Computed values

| Crystal | Space group | System | Method | Remark | Result | observed |
|---|---|---|---|---|---|---|
| rhombohedral Bi₂ScTiO₆ | No. 146 | - | DFT-PBE | - | enthalpy of formation -2.23 eV atom⁻¹ | - |
| fcc Co | - | - | DFT-PBEsol | - | lattice parameter a 3.460 Å; mass density 9.454 g cm⁻³; mean NN distance 2.446 Å; shortest interatomic contact 2.446 Å | a = 3.554 Å (fcc, powder, in Co-W compact annealed at 800 C, X-ray diffraction), density = 8.8 g/cm³ (fcc, 298 K) |
| tetragonal Ta₂Co (101) surface | No. 140 | slab thickness = 3.9 Å | DFT-r2SCAN | - | calculated band gap Eg 0.00 eV | bulk Ta2Co (C16, I4/mcm): band gap = 0 eV (a metal, no gap) |
| GeBi2S2Te2 | R3m | sheet, 1 layer | rev-vdW-DF2 | doubtful | VBM depth below vacuum 5.49 eV | - |